r2SCAN with HSE06 band edges predicts that an Au_Si center in GeSi3 (P-4m2) (an ordered alloy, on the 2g site with 2 Si + 2 Ge neighbours at a mean 2.38 Å) (remark: spin-orbit coupling matters here, and is left out; less sure for a partly filled d or f shell; this method missed its lab check) has a transition level ε(0/+1) measured from the VBM of 0.28 eV, a transition level ε(0/+1) measured down from the CBM of 0.64 eV, a transition level ε(-1/0) measured from the VBM of 0.65 eV and a transition level ε(-1/0) measured down from the CBM of 0.27 eV.
ωB97X-D3(BJ) predicts that the transition structure for formation of MoO2(C2H5)I and Zn(C2H5)I via gas-phase ligand exchange of MoO2I2 with Zn(C2H5)2 (singlet path) has a r(Zn–I) for the bond being formed of 3.10 Å and a Mayer bond order (MBO) of the Zn–I bond being formed of 0.08.
r2SCAN ΔSCF predicts that a hydroxyl's O at an O vacancy holding two H (charge +2) in In2O3 with an amorphous structure (remark: a learned potential made the glass) has a dispersion (1 s.d.) of oxygen 1s core-level shifts among 4 sites of 0.44 eV.
optB88-vdW//r2SCAN+rVV10 predicts that the reaction AlMe2(OiPr) → AlC4H10O* + CH3* (AlMe2(OiPr) = isopropoxodimethylaluminium) at a full inhibitor layer of (dimethylamino)trimethylsilane (bound by SiMe3(NMe2) → SiC5H14N* + ½ H2; 2.0 per nm²), less one molecule per cell, on bare W(110) surface (1.48 nm² cell) (remark: not checked against measurements; from a constrained structure, not a true saddle) has an apparent barrier (transition state vs. separated reactants) of -2.48 eV and a transition-state destabilization by the inhibitor (positive if raised), inhibited minus uninhibited surface at their respective best sites of 0.06 eV.
r²SCAN predicts that interstitial F next to interstitial H in α-quartz SiO2 (P3221) (in its lowest form at each charge) (remark: not checked against measurements) has an Ω_rel at q = 0 of 30.6 Å3, a rate of change of formation energy with (001) in-plane biaxial tensile strain at charge 0 of -139 meV/%, a strain derivative of the defect formation energy for uniaxial stress along [100] (tensile strain positive), charge state 0, minimum over defect orientations of -99 meV/% and a highest slope of formation energy vs. tensile strain among defect orientations, uniaxial stress along [100], charge 0 of -28 meV/%.
PBE0-D3(BJ) gives gaseous HfMe3 a μ of 0.20 D, a highest occupied molecular orbital (HOMO) energy of -4.67 eV, a theoretical HOMO–LUMO gap of 3.31 eV, a zero-point vibrational energy (ZPVE) of 263.0 kJ/mol, a S°(298 K) of 395 J/(mol K) and an ω of the strongest IR band (harmonic) of 1161 1/cm.
RPBE ΔSCF on r2SCAN+rVV10 geometries gives a surface Ti atom (bonded to 5 N, and to C of the adsorbate; level with the adsorbate-free surface's top heavy atom) beside the adsorbed product of the step Ru(dmbd)(CO)3 → Ru(dmbd)(CO)2* + CO* (dmbd = 2,3-dimethylbutadiene) on clean TiN(100) slab (coverage 0.86 per nm²) (remark: its lab check passed, but had no case like this; its calibration, in a metal, may not carry over; the product may have lower forms) a Ti 2p3/2 core-level binding energy relative to E_F (calibrated against one experimental peak) of 454.72 eV.
RPBE//r2SCAN+rVV10 predicts that the reaction Si2H6(g) → Si2H5* + H* (dissociative adsorption) at the two atoms of the upper terrace's last dimer (bare Si and bare Si) on otherwise hydrogen-covered silicon (001)-(2×1) surface with SB steps in the rebonded configuration (4.73 nm² cell) (remark: not checked against measurements; a bare dimer is flat rather than buckled in some state) has an E_ads of the unreacted molecule (negative = bound) of 0.31 eV and an energy of reaction, from isolated reactants to product of -1.67 eV.
CCSD(T)//ωB97X-D3(BJ) predicts that gaseous SiOCl (name: chlorooxosilicon) has an adiabatic IP of 9.25 eV.
r2SCAN+rVV10 gives a Zr atom (in C9H24N3Zr; bonded to 3 N, and to 2 O of the surface) of the adsorbed product of the step O-H* + Zr(NEtMe)4 → O-Zr(NEtMe)3* + HNEtMe on hydroxylated monoclinic ZrO2(-111), with 4.5 bridging OH per nm² (coverage 0.75 per nm²) (remark: the product may have lower forms) a length of the shortest zirconium–nitrogen bond of 2.09 Å, a largest bond length d(Zr–N) of 2.23 Å, a minimum adsorbate–substrate bond length d(Zr–O) of 1.91 Å, a maximum bond length r_max(Zr–O_surf) of 2.23 Å and a z coordinate relative to the highest non-hydrogen atom of the slab without adsorbate of 1.2 Å.
r²SCAN predicts that an In atom (bonded to 6 O; 2.53 Å from the defect) at interstitial H (charge -1; as a hydroxyl; nearest metals In at 2.2 Å, Zn at 2.4 Å, Zn at 2.5 Å, In at 2.5 Å and In at 2.9 Å) in amorphous In-Ga-Zn-O (In:Ga:Zn = 5:1:6) (remark: such values missed their lab check, which had only other elements; a learned potential made the glass; metals trap two of the electrons, and in HSE06 such forms are almost never as stable as charge +1; includes a lasting rearrangement of the glass) has a quadrupole coupling constant C_Q of ¹¹⁵In of -175 MHz and a quadrupolar asymmetry parameter η_Q of 0.65.
r2SCAN ΔSCF on r2SCAN+rVV10 geometries predicts that a W atom (bonded to 6 F, and to O of the surface) of intact adsorbed WF6 on Ru(0001), with a quarter layer of O in hcp hollows (2×2) (coverage 0.99 per nm²) (remark: its lab check passed, but had no case like this; partly dissociated, with a bond stretched by over 18%; its calibration, in a metal, may not carry over; a bond of the surface opens; less sure for a transition metal in a compound) has a W 4f7/2 core-level binding energy relative to E_F (calibrated against one experimental peak) of 34.88 eV.
r2SCAN with HSE06 band edges gives a Zr_Mg center in tetragonal magnesium difluoride (remark: less sure for a partly filled d or f shell; an unsure finite-size correction; the host's gap may be too narrow) a transition level ε(+1/+2) measured from the VBM of 5.26 eV and a transition level ε(+1/+2) measured down from the CBM of 4.21 eV.
r2SCAN+rVV10 gives the reaction Sn(py)* + 4 F* → Sn vacancy + SnF4(py)(g) (py = pyridine) at a top Sn atom (originally bonded to 6 F) on (001) SnF4 (1.65 nm² cell) (remark: not checked against measurements) an etch product desorption energy of 5.00 eV.
scalar-relativistic r2SCAN gives a two-atom system of uncharged Li and Sc in free space (lowest electronic state found) an energy of the highest occupied orbital at an internuclear distance of 2.2 Å of -3.35 eV and an energy of the highest occupied orbital at an internuclear distance of 2.4 Å of -3.06 eV.
r2SCAN-D4//ωB97X-D3(BJ) predicts that gas-phase negative ion formation via e⁻ + GeH2Cl → GeHCl⁻ + H (remark: not checked against measurements) has a 0 K thermochemical threshold energy of 0.61 eV.